Computed values

HISS gives Cu2CdHfSe2Te2 (Fmm2) (+0.5% biaxial strain in the (001) plane) a computed band gap Eg of 1.9 eV.
r2SCAN meta-GGA predicts that ordered Ba0.5Sr0.5ZrO3 (Imm2) has a computed band gap Eg of 4.0 eV.
HISS+SOC gives MgCd3Hg2Se6 (P3m1) a computed band gap Eg of 1.0 eV.
rVV10 gives In4Co4BiSb3 (P-43m) (-1% strain applied along the [110] axis) a computed band gap Eg of 0.0 eV.